A Br atom (bonded to C of the surface; accepting an H bond from O) of reacted HBr (split into CH3Br (with CH3 from the slab, with no bond to the surface) and H (on O)) on (101)-oriented α-cristobalite SiO2 with 4.9 × 10¹⁴ surface OCH3 groups/cm² (coverage 0.61 per nm²) was studied in r2SCAN+rVV10 (remark: other products may be lower), where its d(Br–C_surf) equals 1.96 Å, its H-bond distance as acceptor, measured to the H on the donor O equals 2.40 Å and its vertical distance above the highest heavy atom of the adsorbate-free surface equals 0.9 Å.